Calculated properties

According to HSE06, the N–N complex (N_O–N_O) in ferroelectric orthorhombic HfO2 (charge +3, spin 1/2, on the O site with 3 Hf at a mean 2.10 Å and the O site with 4 Hf at a mean 2.18 Å, about C1 symmetry, nucleus: O with 3 Hf at 1.96 to 2.12 Å, 3.06 Å from the atom with the most spin) (remark: the electron may be partly the host's own) has an isotropic part of the ¹⁷O hyperfine tensor of -2.00 MHz, an anisotropic part b of the ¹⁷O hyperfine interaction (A∥ = a_iso + 2b) of -3.81 MHz, an atomic spin population (Voronoi partitioning) of 0.024 electrons and an integrated p spin density inside the atomic PAW sphere of 0.018 electrons.